When SrTiB4 (P6/mmm) is calculated with PBEsol+SOC, the density of states N(E) averaged over approximately EF ± 0.2 eV is 0.347 states/eV per atom.